We ran r2SCAN on cubic BN (F-43m) with Si on 1.56% of the B sites (1.3×10²¹ cm⁻³) (periodic array of neutral dopants, at the undoped r2SCAN lattice, site symmetry -43m) (remark: not checked against measurements) and found that its mean nearest-neighbor distance of Si is 1.681 Å, its displacement of Si from the lattice site is 0.00 Å and its mean nearest-neighbor distance of the replaced atom in the undoped host is 1.563 Å.